Calculated properties

Calculations on Pb2BrF3 (#164) with optB86b-vdW yield a formation energy of -2.1 eV per atom.